DFT results

formula  case  theory  remark  result
free-standing monolayer 1H-MoSe2 with a vacancy of one Mo and three of its Se neighbours (cut from the upper face)  sheet modelled with 77 atoms under periodic boundary conditions  HSE06-D3(BJ) on r2SCAN+rVV10 geometries  the defect has reconstructed, with an atom moved to another site  calculated gap between the filled and empty levels at Γ 1.30 eV
one NO molecule on free-standing monolayer 1H-MoS2 with a vacancy of one Mo and all its six S neighbours  in its physisorption well  r2SCAN+rVV10  the molecule can also react with the sheet  calculated band gap at Γ for a periodic sheet of 74 atoms 0.02 eV